DFT results

Within DFT-LDA, Ni3CuPdSc (R3m, No. 160) is found to have a DOS near E_F (about ±0.4 eV) of 1.228 states/eV per atom.